DFT results

| Crystal | Symmetry | Case | Functional | Remark | Result |
|---|---|---|---|---|---|
| sulvanite-type Cu$_3$NbTe$_4$ | - | - | DD-r²SCANH with spin-orbit coupling | - | excess of the least direct gap over the band gap by DD-r2SCANH 0.58 eV |
| Cd$_5$TeSe$_4$ | P3m1, no. 156 | copper interstitial defect | a hydrogen-like model (on r²SCAN+rVV10's band mass) | a hydrogen-like estimate | defect's donor level, below the conduction-band bottom 0.02 eV; defect's deepest level, from the nearer band edge 0.02 eV |